{"compound": "RhPdO2", "space_group": "R-3m", "system": "-1% uniaxial strain along [11-20]", "method": "PET-OMat-S (machine-learned potential)", "lowest zone-center optical phonon frequency (negative if imaginary) [1/cm]": 132.7}
{"compound": "TiZrSe₄", "space_group": "P3̄m1", "method": "HSE06+D3(BJ)", "lowest zone-center optical phonon frequency (negative if imaginary) [1/cm]": 37.35}
{"compound": "WPt₂Ni", "space_group": "I4/mmm", "system": "lattice parameters set to WRu₂Ni values", "method": "r²SCAN", "lowest zone-center optical phonon frequency (negative if imaginary) [1/cm]": 136.6}
{"compound": "Sr2Au2ZnSi5", "space_group": "Amm2", "system": "+0.5% uniaxial strain along [100]", "method": "GGA-PBEsol", "lowest zone-center optical phonon frequency (negative if imaginary) [1/cm]": 69.49}
{"compound": "Sc₂SeP", "space_group": "R3̄m", "method": "r²SCAN", "lowest zone-center optical phonon frequency (negative if imaginary) [1/cm]": 169.5}
{"compound": "Nb₄Rh", "space_group": "I4/m", "method": "GGA-PBEsol", "lowest zone-center optical phonon frequency (negative if imaginary) [1/cm]": 137.3}
{"compound": "Ba₂OTe", "space_group": "P4/nmm", "system": "[001], [100] shear strain component = +3%", "method": "GGA-PBEsol", "lowest zone-center optical phonon frequency (negative if imaginary) [1/cm]": 34.63, "one-third of the trace of the high-frequency dielectric tensor": 5.534, "static refractive index n(0) averaged over directions": 2.353}
{"compound": "MgGeN₂", "space_group": "I4̄2d", "method": "GGA-PBEsol", "lowest zone-center optical phonon frequency (negative if imaginary) [1/cm]": 248.8, "one-third of the trace of the high-frequency dielectric tensor": 5.137, "static refractive index n(0) averaged over directions": 2.266, "extraordinary minus ordinary refractive index": 0.087}